At the r²SCAN level, the (001) face of Nb$_{2}$WMo$_{8}$ (space group C2/m) (d$_{slab}$ = 6.8 Å) shows a work function Φ of 3.63 eV. According to rev-vdW-DF2, the (11-20) face of BaAuSn (space group P6$_{3}$/mmc) (d$_{slab}$ = 7.0 Å) has a work function Φ of 3.53 eV. According to GGA-PBEsol, the (110) face of ScNi$_{2}$Sb (space group Fm-3m) (d$_{slab}$ = 8.7 Å) has a work function Φ of 3.80 eV. According to BEEF-vdW, the (11-20) face of Ag$_{2}$Cu$_{7}$ (space group P-31m) (d$_{slab}$ = 6.8 Å) has a work function Φ of 4.63 eV. At the SG4 level, the (110) surface of NbRuNiAl (space group F-43m) (8.6 Å film) shows a work function Φ of 4.36 eV. At the HSE06 level, the (110) surface of MoRh (space group P4/mmm) (9.6 Å film) shows a work function Φ of 4.39 eV. At the GGA-PBEsol level, the (110) face of Y$_{2}$CoZn (space group P4/mmm) (d$_{slab}$ = 4.8 Å) shows a work function Φ of 3.14 eV. According to r²SCAN, a film with its surfaces parallel to the (100) planes of YAu (thickness ~11 Å, Ag replacing the outermost Au atoms) has a work function Φ of 3.31 eV. At the GGA-PBEsol level, a film with its surfaces parallel to the (110) planes of SrLaAgIn (thickness ~8 Å, Al replacing the outermost In atoms) shows a work function Φ of 3.11 eV. At the r2SCAN+D3(BJ)-ATM level, the (110) face of Ca$_{5}$AuZn$_{4}$ (space group P4/mmm) (d$_{slab}$ = 7.6 Å) shows a work function Φ of 3.05 eV. At the r²SCAN level, the (10-10) face of SrLaIn (space group P6$_{3}$/mmc) (d$_{slab}$ = 9.7 Å) shows a work function Φ of 3.18 eV. At the r2SCAN+D3(BJ) level, the (100) face of TiNbO$_{4}$ (space group Pmma) (d$_{slab}$ = 7.8 Å) shows a work function Φ of 3.94 eV. At the r²SCAN level, the (001) face of Au$_{12}$Ge (space group Im-3) (d$_{slab}$ = 7.7 Å) shows a work function Φ of 4.97 eV. At the LDA level, the (10-10) face of 3R delafossite YCuO$_{2}$ (d$_{slab}$ = 7.1 Å) shows a work function Φ of 4.66 eV. According to r2SCAN+SOC, the (100) face of ZrAg$_{5}$ (space group C2/m) (d$_{slab}$ = 13.1 Å) has a work function Φ of 4.36 eV. At the HSE06 level, the (110) face of Nb$_{2}$W$_{2}$Mo (space group Fmm2) (d$_{slab}$ = 5.2 Å) shows a work function Φ of 3.97 eV. At the r2SCAN+SOC level, the (10-10) face of Y$_{2}$ZrN$_{3}$ (space group P-3m1) (d$_{slab}$ = 5.8 Å) shows a work function Φ of 3.23 eV. According to HSE06, the (101) face of RhAuIn$_{4}$ (space group P4/mmm) (d$_{slab}$ = 7.4 Å) has a work function Φ of 4.04 eV. According to HSE12s, the (111) face of IrRh$_{3}$ (space group Pm-3m) (d$_{slab}$ = 8.8 Å) has a work function Φ of 5.08 eV. At the AM05 level, a film with its surfaces parallel to the (110) planes of Pd$_{4}$AuCu (thickness ~12 Å, Ag replacing the outermost Au atoms) (remark: doubtful) shows a work function Φ of 4.92 eV. According to HSE06, the (10-10) face of PdNiGe (space group P-62m) (d$_{slab}$ = 21.5 Å) has a work function Φ of 4.61 eV. At the LDA level, the (110) face of RuRhAl$_{2}$ (space group Fm-3m) (d$_{slab}$ = 8.4 Å) shows a work function Φ of 4.97 eV. According to r²SCAN, the (010) face of LaYPd$_{2}$In$_{4}$ (space group Amm2) (d$_{slab}$ = 4.6 Å) has a work function Φ of 3.90 eV. At the r²SCAN level, the (001) face of FeIr$_{2}$ (space group C2/m) (d$_{slab}$ = 12.1 Å) (remark: not the ground state) shows a work function Φ of 5.18 eV.